Calculated properties

formula, space group, case, functional, remark, result
BaLi₂Se₂, I4/mmm, -, HSE, doubtful, electron effective mass 0.48 m0
CoPd5, P-62m, +2.25% biaxial strain in the (10-10) plane, MS-B86bl, "doubtful: the cells may be in different spin or electronic states, so their differences needn't come from the stated change", density of electronic states g(E) within roughly 0.2 eV on either side of the Fermi level 1.345 states/eV per atom; spin polarization near the Fermi level -65.47 %; max. atomic spin moment ms 2.311 Bohr magnetons
Y₆Ge₃Se₂S, C2/m, -, HISS, -, cell volume per atom 24.6 Å³ per atom
Y₃TaO₇, Cmcm, -, GGA-PBEsol, without LO-TO splitting, highest phonon wavenumber at q = 0 (without LO–TO splitting) 873 1/cm
CdAlGaSe₃Te, P1, -1.5% (100) biaxial strain, SOGGA11-X, -, calculated min. direct gap 4.201 eV
Cd₂Hg₂ZnS₅, I4̄m2, -, PET-OMat-S (machine-learned potential), -, cell volume per atom 25.2 Å³ per atom
CsFeF₆, R3̄m, fixed CsOsF₆ cell, GGA-PBEsol, -, minimum optical phonon frequency ω_min at the Γ point (imaginary modes negative) 18.62 1/cm
BaLa₂Cd, P4mm, -, GGA-PBEsol, -, formation energy from the elements -0.10 eV atom⁻¹
AlPtS₂, R3̄m, -, GGA-PBEsol, -, orientationally averaged ρλ figure of merit 15.79 10⁻¹⁶ Ω m²; basal-plane resistivity scaling figure of merit (ρ0λ) 13.66 10⁻¹⁶ Ω m²; (ρλ)_c 22.99 10⁻¹⁶ Ω m²; VRH Poisson's ratio 0.353; aggregate compressional wave velocity VP 4.641 km/s; polycrystalline shear wave velocity 2.211 km/s
Li₂MgTiSe₄, I4̄, -, LDA, -, hole eff. mass (directional harmonic avg.) 1.154 m0
TiSi3C4, P3m1, -, PET-MAD-S 1.6 (machine-learned potential), -, G_Hill 131.2 GPa; E_VRH 321.8 GPa; single-crystal elastic constant C11 422.9 GPa; single-crystal elastic constant C12 106.3 GPa; single-crystal elastic constant C13 62.27 GPa; single-crystal elastic constant C33 454.6 GPa
TiReSeTe₃, P3m1, -, HISS, doubtful, max. atomic spin moment ms 0.064 Bohr magnetons